Simulation summary

We ran r2SCAN on HSE06 geometries on a Hf substitutional on Y (HfY) in cubic yttrium oxide (space group Ia-3, cubic) (charge 0, spin 1/2, on the Y site with 6 O at a mean 2.28 Å, about C1 symmetry, nucleus: Y with 6 O at 2.24 to 2.38 Å, 3.81 Å from the atom with the most spin) (remark: hardly checked against measurements for such a metal; the orbital term is left out, and may be large; the isotropic part lacks core polarization) and found that its A_iso(⁸⁹Y) is -19.1 MHz and its Y-89 axial HFCC b (A∥ = a_iso + 2b) is -2.79 MHz.